Computed values

Compound & Symmetry & Method & Electronic DOS in a window of about ±0.4 eV centered on the Fermi energy [states/eV per atom] \\
\hline
Nb2TiSiC4 & P3m1 & DFT (PBEsol) & 0.430 \\